Computed values

Compound, System, Functional, Remark, Result
"initially bare AlN(10-10), after replacing 4.3 N per nm² by 3 F each", "reaction N(surface) + 3/2 F2(g) → 3 F(surface) + 1/2 N2(g), 0.93 nm² cell", rev-vdW-DF2//r2SCAN+rVV10, "not checked against measurements; a rebuilt layer, which a real surface needn't reach", mean reaction energy (from zero up to this coverage) -12.51 eV
"initially bare Cu(110), after adsorbing 16.7 S per nm²", "reaction 1/2 S2(g) → S(surface), 0.72 nm² cell", r2SCAN+rVV10, "this method missed its lab check; a rebuilt layer, which a real surface needn't reach", mean reaction energy (from zero up to this coverage) -1.74 eV; mean reaction energy (from 11.2 per nm² up to this coverage) -1.29 eV
"Ir(111), with a quarter layer of O in fcc hollows (2×2), after adsorbing 15.7 Cl per nm²", "reaction Cl(g) → Cl(surface), 1.02 nm² cell", rev-vdW-DF2//r2SCAN+rVV10, "r2SCAN+rVV10 missed its lab check; a rebuilt layer, which a real surface needn't reach", mean reaction energy (from zero up to this coverage) -2.22 eV
"hydroxylated h-La2O3(0001) (rearranged, surface OH) after OH → Br substitution at 0.8 nm⁻²", "reaction OH(surface) + HBr(g) → Br(surface) + H2O(g), 1.20 nm² cell", HSE06//r2SCAN+rVV10, not checked against measurements, mean reaction energy (from zero up to this coverage) -1.58 eV
clean Al(111) surface after uptake of 14.5 S atoms/nm², "reaction 1/2 S2(g) → S(surface), 0.83 nm² cell", r2SCAN+rVV10, "this method missed its lab check; a rebuilt layer, which a real surface needn't reach", mean reaction energy (from zero up to this coverage) -2.64 eV; mean reaction energy (from 10.9 per nm² up to this coverage) -2.82 eV
"initially bare anatase TiO2(101), after replacing 0.9 O per nm² by S", "reaction O(surface) + H2S(g) → S(surface) + H2O(g), 1.16 nm² cell", rev-vdW-DF2//r2SCAN+rVV10, not checked against measurements, mean reaction energy (from zero up to this coverage) 0.23 eV
hydroxylated MgO(111) surface (13.1 bridging OH per nm²) after adsorption of 4.4 HF per nm², "reaction HF(g) → HF(surface, split or whole), 0.92 nm² cell", r2SCAN+rVV10, "not checked against measurements; a rebuilt layer, which a real surface needn't reach", mean reaction energy (from zero up to this coverage) -1.56 eV; mean reaction energy (from 2.2 per nm² up to this coverage) -1.58 eV
"initially bare GaN(10-10), after adsorbing 4.1 HCl per nm²", "reaction HCl(g) → HCl(surface, split or whole), 0.99 nm² cell", r2SCAN+rVV10, not checked against measurements, mean reaction energy (from zero up to this coverage) -3.25 eV; mean reaction energy (from 3.0 per nm² up to this coverage) -3.33 eV
"initially bare Ru(0001), after adsorbing 1.3 S per nm²", "reaction 1/2 S2(g) → S(surface), 0.76 nm² cell", r2SCAN+rVV10, this method missed its lab check, mean reaction energy (from zero up to this coverage) -3.71 eV
Si0.5Ge0.5(100)-(2×1):H surface (one H on each dimer atom) with 6.5 O per nm² then adsorbed, "reaction H2O(g) → O(surface) + H2(g), 1.23 nm² cell", HSE06//r2SCAN+rVV10, "r2SCAN+rVV10 missed its lab check on metals; a rebuilt layer, which a real surface needn't reach; one random arrangement of the alloy", mean reaction energy (from zero up to this coverage) -1.02 eV
"initially bare wurtzite ZnO(10-10), after replacing 8.9 O per nm² by 2 F each", "reaction O(surface) + F2(g) → 2 F(surface) + 1/2 O2(g), 1.34 nm² cell", RPBE//r2SCAN+rVV10, not checked against measurements, mean reaction energy (from zero up to this coverage) -4.12 eV
"initially bare InP(110), after adsorbing 10.9 H per nm²", "reaction 1/2 H2(g) → H(surface), 1.47 nm² cell", RPA@PBEsol//r2SCAN+rVV10, "r2SCAN+rVV10 missed its lab check on metals; a rebuilt layer, which a real surface needn't reach", mean reaction energy (from zero up to this coverage) 0.01 eV
rearranged bare (010) surface of β-Ga2O3 after fluorine replaces 0.7 oxygen atoms per square nanometer in a ratio of 2 F to one O, "reaction O(surface) + 2 HF(g) → 2 F(surface) + H2O(g), 1.37 nm² cell", HSE06//r2SCAN+rVV10, "not checked against measurements; a rebuilt layer, which a real surface needn't reach", mean reaction energy (from zero up to this coverage) -2.22 eV
"(0001) surface of β-Si3N4 at initial F and NH coverages of 6.0 and 6.0 nm⁻², respectively, after substitution of 3 F for each of 0.7 N atoms per nm²", "reaction N(surface) + 3/2 F2(g) → 3 F(surface) + 1/2 N2(g), 1.50 nm² cell", r2SCAN+rVV10, "not checked against measurements; a rebuilt layer, which a real surface needn't reach", mean reaction energy (from zero up to this coverage) -10.09 eV
TiN(100) + 5.6 O/nm² (adsorbed on the bare surface), "reaction O(g) → O(surface), 0.71 nm² cell", rev-vdW-DF2//r2SCAN+rVV10, "not checked against measurements; a rebuilt layer, which a real surface needn't reach", mean reaction energy (from zero up to this coverage) -6.21 eV
"hydroxylated bixbyite In2O3(111), with 3.4 bridging OH per nm², after replacing 0.6 OH per nm² by Br", "reaction OH(surface) + HBr(g) → Br(surface) + H2O(g), 1.78 nm² cell", rev-vdW-DF2//r2SCAN+rVV10, not checked against measurements, mean reaction energy (from zero up to this coverage) -1.16 eV
clean Rh(100) surface after uptake of 7.0 O atoms/nm², "reaction H2O(g) → O(surface) + H2(g), 1.15 nm² cell", rev-vdW-DF2//r2SCAN+rVV10, r2SCAN+rVV10 missed its lab check, mean reaction energy (from zero up to this coverage) 0.37 eV
"m-HfO2(-111), initially bare, θ(HBr) = 0.8 nm⁻²", "reaction HBr(g) → HBr(surface, split or whole), 1.31 nm² cell", RPBE//r2SCAN+rVV10, not checked against measurements, mean reaction energy (from zero up to this coverage) -1.28 eV
RuAl(110) + 8.0 I/nm² (adsorbed on the bare surface), "reaction HI(g) → I(surface) + 1/2 H2(g), 1.00 nm² cell", RPBE//r2SCAN+rVV10, r2SCAN+rVV10 missed its lab check; r2SCAN+rVV10's magnetism here may be an artefact, mean reaction energy (from zero up to this coverage) -0.96 eV
clean W(110) surface after uptake of 3.5 O atoms/nm², "reaction O(g) → O(surface), 0.85 nm² cell", rev-vdW-DF2//r2SCAN+rVV10, r2SCAN+rVV10 missed its lab check, mean reaction energy (from zero up to this coverage) -7.47 eV
clean Ag(111) surface after uptake of 4.6 Cl atoms/nm², "reaction Cl(g) → Cl(surface), 0.86 nm² cell", RPBE//r2SCAN+rVV10, r2SCAN+rVV10 missed its lab check, mean reaction energy (from zero up to this coverage) -2.54 eV
clean Pt(111) surface after uptake of 11.2 Cl atoms/nm², "reaction Cl(g) → Cl(surface), 0.80 nm² cell", rev-vdW-DF2//r2SCAN+rVV10, "r2SCAN+rVV10 missed its lab check; a rebuilt layer, which a real surface needn't reach; r2SCAN+rVV10's magnetism here may be an artefact", mean reaction energy (from zero up to this coverage) -2.54 eV
"H-adsorbed Si(111) (θ = 1.3 H/nm², clean starting surface: 2×2 with adatoms and rest atoms)", "reaction H(g) → H(surface), 1.53 nm² cell", rev-vdW-DF2//r2SCAN+rVV10, r2SCAN+rVV10 missed its lab check on metals, mean reaction energy (from zero up to this coverage) -3.19 eV
NiAl(110) + 13.0 N/nm² (adsorbed on the bare surface), "reaction NH3(g) → N(surface) + 3/2 H2(g), 0.92 nm² cell", rev-vdW-DF2//r2SCAN+rVV10, "r2SCAN+rVV10 missed its lab check; a rebuilt layer, which a real surface needn't reach", mean reaction energy (from zero up to this coverage) 0.26 eV